First-principles data

* ordered InAs0.5Sb0.5 (P3m1), neutral vacant As site (Vac_{As}), 36-atom cell: DFT (PBE) mean radial shift ⟨Δr⟩ of the defect's first neighbours (negative if inward) -0.202 Å, displacement d_max of the most displaced host atom 1.100 Å
* WMoSeTe3 (P3m1), neutral Se interstitial, 24-atom cell: rev-vdW-DF2 displacement d_max of the most displaced host atom 0.363 Å
* Ag2GeS3 (Cm), neutral vacant Ge site (Vac_{Ge}), 36-atom cell: DFT (PBEsol) mean radial shift ⟨Δr⟩ of the defect's first neighbours (negative if inward) -0.363 Å, displacement d_max of the most displaced host atom 0.932 Å
* Ru2Ni2SiGe (P3m1), (11-20)-oriented surface, 6.2 Å film: DFT (PBE) mean density of states in a window of roughly ±0.2 eV centred on EF 0.979 states/eV per atom
* Hf5Al2C3 (R-3m): PET-MAD-S 1.6 (machine-learned potential) G_Hill 114.8 GPa, Young's modulus (Voigt–Reuss–Hill average) 271.4 GPa, elastic modulus C11 308.5 GPa, elastic modulus C12 58.32 GPa, elastic modulus C13 79.17 GPa, elastic modulus C33 234.7 GPa
* ordered FeS0.5Se0.5 (P4mm), two-dimensional (2D) nanosheet, 2 layers: rev-vdW-DF2 (remark: doubtful) average nearest-neighbor distance 2.193 Å, height difference Δz between the highest and lowest atoms 7.864 Å, average interlayer spacing 5.250 Å
* hcp Ru (P63/mmc), (0001) surface, 6.4 Å film: DFT (PBE) mean density of states in a window of roughly ±0.2 eV centred on EF 0.955 states/eV per atom
* NbW (Cmme), (010)-oriented surface, 4.5 Å film: DFT (PBE) mean density of states in a window of roughly ±0.2 eV centred on EF 1.226 states/eV per atom